First-principles data

HfTiO4 [I-4m2], (100) surface, 5.8 Å film | PBEsol+U | ionization potential 6.54 eV
InGa₃As₂Sb₂ [No. 156] | PET-MAD-S 1.6 (machine-learned potential) | lowest optical phonon at the zone centre (negative if imaginary) 33.96 cm⁻¹
(001) monoclinic hafnium(IV) oxide surface, t_film = 10.3 Å | optB88-vdW | surface energy 1.94 J/m²
In₄Ga₂ScAlN₈ [No. 5] | PBE | highest zone-centre vibration of the computed cell 634.9 cm⁻¹ | energy of mixing from In2GaAlN4 and In2GaScN4 in the I-4 structure 8.818 meV/atom
NiRu₃ [No. 221] | PBEsol | density 11.85 g/cm³ | mean distance to the nearest neighbour 2.617 Å | lattice constant a 3.702 Å | mean distance from Ni to its 12 nearest neighbours 2.617 Å | mean distance from Ru to its 12 nearest neighbours 2.617 Å
Ga₄Se₂STe₃ [No. 8] | PBE+D3 | density of states within about 0.4 eV of the Fermi level 0.247 states/eV per atom
NaLi₂H₃ [No. 164] | PBEsol | lattice constant a 3.028 Å | lattice constant c 7.432 Å | density 1.122 g/cm³ | mean distance to the nearest neighbour 2.113 Å | shortest distance between two atoms 2.079 Å
CrMoCN [P-6m2], B substituting for C, 1 in 8 | r2SCAN | density of states within about 0.4 eV of the Fermi level 0.395 states/eV per atom
(110) Sc₂ZnPb surface [No. 123], t_film = 9.8 Å | LDA | density of states within about 0.2 eV of the Fermi level 1.111 states/eV per atom
Sr₂TiSnO₆ [No. 87] | PBEsol | volume 12.5 Å³ per atom
dipalladium silicide (Pd₂Si) [No. 157] | LDA | lattice constant a 6.415 Å | lattice constant c 3.424 Å
Cu₂Al₃ [No. 2], neutral N interstitial defect (Nᵢ), 35-atom supercell | PBEsol | largest shift of a host atom 0.309 Å